Q: What does DFT-HSE06 give for Li2HgSiS3Se in P1?
A: The D_calc is 3.991 g/cm^3 and the average nearest-neighbour interatomic distance is 2.280 Å.

Q: What does DFT-PBEsol give for PtFe15 in Pm-3m (-0.5% uniaxial strain along [001])?
A: The D_calc is 9.484 g/cm^3, the average nearest-neighbour interatomic distance is 2.420 Å, the minimum first-shell coordination distance d_min of Pt is 2.506 Å, the first-shell Pt bond distance (max.) is 2.834 Å and the mean strain normal to the load axis is 0.177 %.

Q: What does DFT-PBEsol give for TaSnSi4CGe5 in R3?
A: The D_calc is 5.719 g/cm^3, the average nearest-neighbour interatomic distance is 2.228 Å, the a-axis length is 5.857 Å, the c lattice constant is 23.08 Å and the ⟨d⟩ from the Ta site to its 4 NNs is 2.568 Å.

Task: estimate the DFT-r2SCAN result for LuYAl6 in P4/mmm.
Answer: D_calc 4.762 g/cm^3, average nearest-neighbour interatomic distance 2.953 Å, a-axis length 4.206 Å, c lattice constant 8.391 Å and ⟨d⟩ from the Al site to its 12 NNs 2.972 Å